First-principles data

## monoclinic ZrO₂ (space group P2₁/c), S_{O}, 3-fold Zr-coordinated O site, mean distance 2.09 Å, total magnetic moment 0 μB for q = +4 and 1 μB for q = +3
DFT (r2SCAN) results
remark: it has rearranged away from the named sites; one charge is never the lowest (negative U); such values missed their lab check
reorganisation energy λ for q = +4, starting at the q = +3 equilibrium geometry: 2.12 eV
reorganisation energy λ for q = +3, starting at the q = +4 equilibrium geometry: 1.74 eV

## Σ17 (410)[001] symmetric tilt grain boundary in diamond-structure carbon
DFT (r2SCAN) results
remark: not checked against measurements
grain boundary energy: 4.069 J/m²
BFV (boundary free volume per unit area): 0.18 Å

## wurtzite ZnO with Be on 8.33% of the cation sites, stress-free, one quasi-random Zn44Be4O48 cell
r2SCAN+rVV10 results
(Z*_11 + Z*_22)/2 of Zn, mean, with axis 3 along c: 2.07 e
mean Z*_zz of Zn (z ∥ c): 2.12 e
(Z*_11 + Z*_22)/2 of Be, mean, with axis 3 along c: 1.96 e
mean Z*_zz of Be (z ∥ c): 1.99 e
(Z*_11 + Z*_22)/2 of O, mean, with axis 3 along c: -2.06 e
mean Z*_zz of O (z ∥ c): -2.11 e

## polar-face SiO₂/4H-SiC interface model 3, C dangling bond (backed by three Si) with added F (charge -2; 0.1 Å into the 4H-SiC from the interface at the C face (000-1) of 4H-SiC; nearest its centre are C at 0.7 Å, F at 0.7 Å and Si at 2.2 Å) in a stack
PBEsol on HSE06 geometries results
remark: atoms' shifts narrowly missed their lab check; one small model of the interface
defect-induced C 1s core-level binding-energy shift without final-state effects, for an individual atom 0.7 Å from the defect centre: 0.75 eV
defect-induced ΔE_B(Si 2p) (initial state, one atom 2.2 Å from the defect center, lower of 2 distinct values there): -1.38 eV
defect-induced ΔE_B(Si 2p) (initial state, averaged over 2 atoms 2.2 Å from the defect center, higher of 2 distinct values there): -0.82 eV
defect-induced O 1s core-level binding-energy shift without final-state effects, for an individual atom 3.0 Å from the defect centre: -1.21 eV
defect-induced ΔE_B(C 1s) (initial state, one atom 3.1 Å from the defect center, lower of 2 distinct values there): -3.71 eV
defect-induced initial-state C 1s binding-energy shift for one atom 3.1 Å from the defect center (higher-valued of 2 site types at that distance): -0.82 eV

## clean AlN(10-10) surface, reaction GaCl3(g) → GaCl2* + Cl* (dissociative adsorption; GaCl2 goes to the N atom and Cl to the Al atom) at two bonded surface atoms (bare Al and bare N), 1.23 nm² simulation cell
HSE06-D3(BJ)//r2SCAN+rVV10 results
remark: not checked against measurements
adsorption energy of the reactant before it reacts (negative values mean binding): -4.26 eV
E_rxn (product vs. separated reactants): -4.39 eV

## rutile TiO2 with 2 Al for Ti and 1 O vacancy in 16 formula units, lowest arrangement found, (101) film clamped to the lattice of MoO2, space group P1
DFT (PBEsol) results
remark: not checked against measurements; the rutile cell can't hold a distortion that may lower it; for one orientation of the dopants
calculated E_g: 2.19 eV

## gaseous Ir(CO)(PH3), name: carbonyl(phosphine)iridium
r2SCAN-D4//ωB97X-D3(BJ) results
remark: not checked against measurements
vertical ionization energy: 7.79 eV
vertical photodetachment energy of the anion: 1.92 eV

## Fe–Fe pair (neutral atoms, isolated), lowest state found, head-on (180° c.m. scattering), c.m. energies
scalar-relativistic r2SCAN results
remark: not checked against measurements
r_min(E = 1000 eV): 0.514 Å
r_min(E = 3000 eV): 0.3598 Å

## reaction Co(acac)3(g) + 2 SiH4(g) → CoSi2(s) + 2 CH3CCH(g) + 3 CH2CO(g) + 3 CO(g) + 15/2 H2(g), acac: acetylacetonate
ωB97M-V with measured sublimation enthalpies and rev-vdW-DF2's formation energy of the solid results
remark: this method missed its lab check
ΔH_rxn(298 K): 9.13 eV

## gas-phase dissociation InH2(NEt2) → InH(NEt2) + H
B2GP-PLYP-D3(BJ)//ωB97X-D3(BJ) results
remark: not checked against measurements
bond dissociation energy at 0 K: 2.93 eV

## Al-doped rutile TiO₂ with 2 Al replacing Ti and 1 O vacancy per 16 formula units, lowest arrangement found, (101) film strained 50% of the way to the lattice of SnO2, space group P1
r2SCAN+rVV10 results
remark: not checked against measurements; the rutile cell can't hold a distortion that may lower it; for one orientation of the dopants
effective coordination number of Ti: 5.4
maximum titanium offset with respect to its site in the ideal structure: 0.40 Å
maximum oxygen offset with respect to its site in the ideal structure: 0.16 Å

## gas-phase reaction In(OtBu)3 → In(OH)(OtBu)2 + Me2C=CH2
CCSD(T)//PBE0-D3(BJ) results
remark: not checked against measurements
Δ‡H at 298 K (one step): 250.5 kJ mol⁻¹